AlGa<sub>2</sub>BSb<sub>4</sub> (P3m1, #156) was studied in PET-OMat-S (machine-learned potential), where its atomic volume equals 27.1 Å3/atom.
AuIrBa<sub>2</sub>N (P4/mmm, #123) was studied in LDA, where its atomic volume equals 23.1 Å3/atom.